First-principles data

| formula | space group | system | functional | remark | result |
|---|---|---|---|---|---|
| AgGaMg2Se4 | I-42m, no. 121 | - | the RPA on the volume (on r2SCAN's orbitals) | - | V_RPA 25.36 Å³ per atom |
| Ca2ZnSn3 | P63/mmc | - | DFT-r2SCAN | - | enthalpy of formation -0.54 eV/atom |
| Sc2Se3 | Fddd | - | DFT-r2SCAN | - | enthalpy of formation -1.97 eV/atom |
| Al3TcTh2 | P63/mmc, no. 194 | - | DFT-r2SCAN | - | mean atomic volume 20.6 Å³ per atom |
| Heusler Co2MnSi | Fm-3m | (331) surface | DFT-r2SCAN | - | E_vac − EF 4.34 eV |
| Ti6PtSb | Pm-3 | - | DFT-r2SCAN | - | mean atomic volume 16.7 Å³ per atom |
| AlO3Sb | R-3, no. 148 | - | DFT-r2SCAN | - | magnetization M 0.00 μB/atom |
| Ge2Mn3 | R-3m, no. 166 | - | DFT-r2SCAN | - | ρ 6.83 g/cm³; energy above the convex hull of competing phases 64 meV per atom; cohesive energy of the solid 3.61 eV/atom; DOS(EF) 0.41 per eV per atom |
| CuPbY | P63mc, no. 186 | - | DFT-r2SCAN | - | calculated VBM–CBM gap 0.00 eV |
| FeN | F-43m, no. 216 | - | r2SCAN+rVV10 | - | ρ 5.35 g/cm³; energy above the convex hull of competing phases -118 meV per atom; cohesive energy of the solid 5.05 eV/atom |
| BaCuGdTe3(001) slab | Cmcm, no. 63 | - | DFT-r2SCAN | - | surface energy σ 0.45 J m-2 |
| Cs3F7Si | P4/mbm, no. 127 | - | DFT-r2SCAN | - | G 12 GPa; E-modulus 31 GPa |
| Co7Fe3(101) slab | C2/m, no. 12 | - | DFT-r2SCAN | - | surface energy σ 2.53 J m-2 |
| Al2Cu2S3Se | C2, no. 5 | - | DFT-r2SCAN | - | enthalpy of formation -0.91 eV/atom |
| AuBiCa | P63mc, no. 186 | - | DFT-r2SCAN | - | magnetization M 0.00 μB/atom |
| Al6GeW | Pm-3, no. 200 | - | the RPA on formation and cohesion (on r2SCAN's orbitals) | - | E_coh (RPA) 4.06 eV/atom; ΔEf^RPA -0.103 eV/atom |
| Sc3S2 | R-3m | - | DFT-r2SCAN | the magnetic order is undecided | largest atom-resolved magnetic moment 0.31 μ_B; magnetization 0.00 T; absolute DOS spin polarization at EF 0.00 %; ferromagnetic stabilization energy relative to the lowest competing magnetic order -2 meV per magnetic atom |
| ordered W0.75Mo0.25(211) slab | Fm-3m, no. 225 | - | DFT-r2SCAN | - | surface energy σ 3.57 J m-2 |
| BN2Ti4(131) slab | Cmcm, no. 63 | - | DFT-r2SCAN | - | surface energy σ 2.41 J m-2 |
| WRu2Zn | Fm-3m | - | DFT-r2SCAN | - | enthalpy of formation -0.17 eV/atom |
| AlB6BiO18Sr6 | R-3, no. 148 | - | DFT-r2SCAN | - | G 46 GPa; E-modulus 117 GPa |
| As4Se8Si | P-4, no. 81 | scheme: MBD, parts: layers | HSE06+MBD (on r2SCAN+rVV10's structures) | - | exfoliation energy per unit area (HSE06+MBD) 10.2 meV/Å^2 |
| As4CdIn4Se | R3m, no. 160 | - | r2SCAN with spin-orbit coupling | - | electronic band gap (r2SCAN meta-GGA, SOC included) 0.06 eV |
| Nd2OsSi2 | C2/m | - | r2SCAN+rVV10 | 4f moments left out; the magnetic order is undecided | largest atom-resolved magnetic moment 0.11 μ_B; magnetization 0.04 T; absolute DOS spin polarization at EF 42 % |